Hf2CuAl5 (#123), (112) facet by learned potential, on a structure that it relaxed and DFT didn't => nitrogen adatom adsorption energy E_ad predicted by an ML potential on its own relaxed structure -1.97 eV
Mo3TcC4 (#187), (10-10) facet by learned potential, on a structure that it relaxed and DFT didn't => nitrogen adatom adsorption energy E_ad predicted by an ML potential on its own relaxed structure -0.57 eV
Re2Si (#139), (110) facet by PET-MAD, on a structure that it relaxed and DFT didn't => nitrogen adatom adsorption energy E_ad predicted by an ML potential on its own relaxed structure -0.96 eV
MgRh6As4 (#187), (20-21) facet by learned potential, on a structure that it relaxed and DFT didn't => nitrogen adatom adsorption energy E_ad predicted by an ML potential on its own relaxed structure 0.45 eV, oxygen adatom adsorption energy E_ad predicted by an ML potential on its own relaxed structure 0.14 eV, nitrogen adsorption energy minus oxygen adsorption energy with structures relaxed and evaluated by a machine-learning potential 0.32 eV
Rh6PbAs4 (P-6m2), (0001) surface by learned potential, on a structure that it relaxed and DFT didn't => nitrogen adatom adsorption energy E_ad predicted by an ML potential on its own relaxed structure -0.07 eV, oxygen adatom adsorption energy E_ad predicted by an ML potential on its own relaxed structure 0.62 eV, nitrogen adsorption energy minus oxygen adsorption energy with structures relaxed and evaluated by a machine-learning potential -0.69 eV
Co5Ir3P4 (#115), (001) facet by PET-MAD, on a structure that it relaxed and DFT didn't => nitrogen adatom adsorption energy E_ad predicted by an ML potential on its own relaxed structure -0.58 eV, oxygen adatom adsorption energy E_ad predicted by an ML potential on its own relaxed structure 0.47 eV, nitrogen adsorption energy minus oxygen adsorption energy with structures relaxed and evaluated by a machine-learning potential -1.05 eV
OsRh6Ir4 (C2/m), (112) surface by PET-MAD, on a structure that it relaxed and DFT didn't => nitrogen adatom adsorption energy E_ad predicted by an ML potential on its own relaxed structure -0.85 eV, oxygen adatom adsorption energy E_ad predicted by an ML potential on its own relaxed structure 0.00 eV, nitrogen adsorption energy minus oxygen adsorption energy with structures relaxed and evaluated by a machine-learning potential -0.85 eV
GdIr5 (#191), (10-10) facet by PET-MAD, on a structure that it relaxed and DFT didn't => nitrogen adatom adsorption energy E_ad predicted by an ML potential on its own relaxed structure -0.41 eV, oxygen adatom adsorption energy E_ad predicted by an ML potential on its own relaxed structure -0.94 eV, nitrogen adsorption energy minus oxygen adsorption energy with structures relaxed and evaluated by a machine-learning potential 0.53 eV
V3PN (Cmcm), (130) surface by learned potential, on a structure that it relaxed and DFT didn't => nitrogen adatom adsorption energy E_ad predicted by an ML potential on its own relaxed structure -0.64 eV
Mo2TcC3 (#189), (11-20) facet by learned potential, on a structure that it relaxed and DFT didn't => nitrogen adatom adsorption energy E_ad predicted by an ML potential on its own relaxed structure -0.89 eV
MgRh6Ge4 (P-6m2), (20-21) surface by learned potential, on a structure that it relaxed and DFT didn't => nitrogen adatom adsorption energy E_ad predicted by an ML potential on its own relaxed structure -0.26 eV, oxygen adatom adsorption energy E_ad predicted by an ML potential on its own relaxed structure 0.07 eV, nitrogen adsorption energy minus oxygen adsorption energy with structures relaxed and evaluated by a machine-learning potential -0.33 eV